First-principles data

Compound  System  Theory  Remark  Log10 of the forward rate constant in s⁻¹ (200 °C)  Log10 of the forward rate constant in s⁻¹ (300 °C)  Log10 of the forward rate constant in s⁻¹ (400 °C)
NH(ads) → H(ads) + N(ads) on Mo(110) at 12.5 nm⁻² NH precoverage  1.12 nm² cell  harmonic transition-state theory on optB88-vdW//rev-vdW-DF2  the same calculation in rev-vdW-DF2 missed its lab check on clean surfaces' barriers; the layer rearranges into a higher form than its reference, and a lower one may exist  -0.4  2.0  3.7
the reaction SiHCH3* → SiCH3* + H* on Ru(0001)  -  harmonic transition-state theory on RPBE//rev-vdW-DF2  a bond is so stretched that an adsorbate may be little more than its pieces  12.1  12.3  12.5